DFT (PBEsol) gives a nitrogen atom occupying a boron lattice site (N_{B}) (next to 4 Ru) in B4Ca2CoRu3 (P-4m2) (substitution level 1/16) a substitutional energy of 0.12 eV.

DFT (r2SCAN) gives a tin atom occupying a cobalt lattice site (Sn_{Co}) (6-fold site) in Co7Ge6Hf4 (Im-3m) (substitution level 1/14) a substitutional energy of 4.02 eV.

DFT (r2SCAN) predicts that a hydrogen atom occupying an oxygen lattice site (H_{O}) in OZn (substitution level 1/24) has a substitutional energy of 4.63 eV.

DFT (r2SCAN) predicts that a manganese atom occupying a copper lattice site (Mn_{Cu}) in CuLaO3 (R-3c) (substitution level 1/8) (remark: doubtful: the cells may be in different spin or electronic states, so their differences needn't come from the stated change) has a substitutional energy of -5.20 eV.

SCAN+rVV10 gives a bismuth atom occupying an antimony lattice site (Bi_{Sb}) in Ru4Sb12Sr (Im-3) (substitution level 1/24) (remark: doubtful: it includes the strain energy of another functional's geometry) a substitutional energy of 0.49 eV.

vdW-DF-cx predicts that a tantalum atom occupying a lead lattice site (Ta_{Pb}) in O2Pb (Pnma) (substitution level 1/8) (remark: doubtful: it includes the strain energy of another functional's geometry) has a substitutional energy of -7.72 eV.

DFT (PBEsol) gives N substituting for O in LaNbPO (P4/nmm) (1 in 8) a substitutional energy of 4.49 eV.

vdW-DF-C09 gives Hg substituting for Cd in Y2CdGe2 (P4/mbm) (1 in 6) (remark: doubtful: it includes the strain energy of another functional's geometry) a substitutional energy of -0.25 eV.

hybrid DFT (HSE06) predicts that Ga substituting for Ge in HfGeO4 (P-421m) (1 in 4) has a substitutional energy of 1.89 eV.

DFT (LDA) predicts that Te substituting for S (site 1 of 2) in Sc4S3 (Cmmm) (1 in 12) (remark: doubtful: it includes the strain energy of another functional's geometry) has a substitutional energy of 2.80 eV.

DFT (PBEsol) gives a phosphorus atom occupying a nitrogen lattice site (P_{N}) (next to 3 Hf and 3 Nb) in HfN2Nb (P-6m2) (substitution level 1/24) (remark: doubtful: two programs disagree under PBEsol) a substitutional energy of 3.58 eV.

DFT (r2SCAN) gives a mercury atom occupying an indium lattice site (Hg_{In}) in AuIn2Ni2 (P4/mbm) (substitution level 1/12) a substitutional energy of 0.81 eV.

optB88-vdW gives an arsenic atom occupying a magnesium lattice site (As_{Mg}) (4-fold site) in Mg3Nb6O11 (P-3m1) (substitution level 1/6) (remark: doubtful: it includes the strain energy of another functional's geometry) a substitutional energy of 5.95 eV.

DFT (r2SCAN) gives a bismuth atom occupying a calcium lattice site (Bi_{Ca}) (site 1 of 3) in breyite (CaO3Si) (P-1) (substitution level 1/6) a substitutional energy of 6.92 eV.

DFT (r2SCAN) predicts that an oxygen atom occupying a carbon lattice site (O_{C}) (site 1 of 2) in CN2Nb2Ta (P3m1) (substitution level 1/8) has a substitutional energy of -2.37 eV.

hybrid DFT (HSE06) predicts that a copper atom occupying a magnesium lattice site (Cu_{Mg}) (14-fold site) in AgAu4Mg2Zn (P4/mmm) (substitution level 1/8) has a substitutional energy of 1.37 eV.

DFT (r2SCAN) gives a zinc atom occupying a germanium lattice site (Zn_{Ge}) (site 1 of 2) in GeNi2 (P-62m) (substitution level 1/9) a substitutional energy of 0.81 eV.

SevenNet-0 (machine-learned potential) gives a zinc atom occupying a magnesium lattice site (Zn_{Mg}) in MgMnSn (P4/nmm) (substitution level 1/8) a substitutional energy of 0.19 eV.

DFT (PBEsol) gives a cadmium atom occupying an indium lattice site (Cd_{In}) (site 1 of 2) in In3Pd12Sn (P4/mmm) (substitution level 1/6) a substitutional energy of 0.84 eV.

PET-OMat-S (machine-learned potential) predicts that a cobalt atom occupying an iridium lattice site (Co_{Ir}) in IrSi2Ti2 (P4/mbm) (substitution level 1/8) has a substitutional energy of 0.75 eV.

DFT (PBEsol) predicts that a titanium atom occupying a scandium lattice site (Ti_{Sc}) (site 2 of 2) in S2Sc6Se3Si (C2/m) (substitution level 1/18) has a substitutional energy of 1.30 eV.

hybrid DFT (HSE06) predicts that a fluorine atom occupying an oxygen lattice site (F_{O}) (next to 2 Ge) in AlGeO5Y (Pbam) (substitution level 1/20) (remark: doubtful: it includes the strain energy of another functional's geometry) has a substitutional energy of 1.91 eV.

DFT (r2SCAN) predicts that a phosphorus atom occupying a germanium lattice site (P_{Ge}) in ordered Ge0.2Si0.8 (I41/a) (substitution level 1/8) has a substitutional energy of 0.37 eV.

SevenNet-0 (machine-learned potential) predicts that a bismuth atom occupying an antimony lattice site (Bi_{Sb}) in PSb3Te4Y8 (R-3m) (substitution level 1/6) has a substitutional energy of 0.61 eV.

DFT (LDA) gives Ga substituting for Pb (site 2 of 4) in Pb4Cd2Se3Te3 (Cm) (1 in 12) a substitutional energy of 0.59 eV.

hybrid DFT (HSE06) predicts that Bi substituting for Sn in La9AlSn2 (P4/mmm) (1 in 4) (remark: doubtful: it includes the strain energy of another functional's geometry) has a substitutional energy of -0.16 eV.

SevenNet-0 (machine-learned potential) predicts that a silver atom occupying a tin lattice site (Ag_{Sn}) in Pb5S5SeSn (P3m1) (substitution level 1/4) has a substitutional energy of 0.67 eV.

r2SCAN-L gives a nickel atom occupying an iridium lattice site (Ni_{Ir}) in AlCuIrMg (F-43m) (substitution level 1/8) (remark: doubtful: it includes the strain energy of another functional's geometry) a substitutional energy of 0.81 eV.

PBEsol+D3 gives a lead atom occupying an indium lattice site (Pb_{In}) (next to 2 As and 2 Sb) in Al3As4In3Sb2 (Cm) (substitution level 1/9) (remark: doubtful: it includes the strain energy of another functional's geometry) a substitutional energy of 1.00 eV.

DFT (r2SCAN) gives S substituting for Cl in Na3CrCl6 (P-31c) (1 in 24) (remark: doubtful) a substitutional energy of 2.66 eV.

DFT (PBEsol) predicts that a tellurium atom occupying an iodine lattice site (Te_{I}) in Cd2IP3 (C2/c) (substitution level 1/6) has a substitutional energy of 1.38 eV.

DFT (PBEsol) gives Sc substituting for Y in La5Y3Sb8 (R-3m) (1 in 6) a substitutional energy of 0.68 eV.